| compound | theory | result | expt. |
|---|---|---|---|
| Fm-3m MgO(100) on I-42d MgSiAs2(001) | r²SCAN+rVV10 with HSE06 band edges | ΔEv (MgO relative to MgSiAs2) -1.39 eV; ΔEc (MgO relative to MgSiAs2) 3.55 eV | - |
| F-43m SiC(111)B on Fm-3m ZrO2(111) | r²SCAN+rVV10 with HSE06 band edges | ΔEv (SiC relative to ZrO2) 2.01 eV; ΔEc (SiC relative to ZrO2) -0.765 eV | the interface of SiC with ZrO2: conduction band offset = 1.6 eV (ZrO2's edge is the higher, film, SiC is 4H polytype) |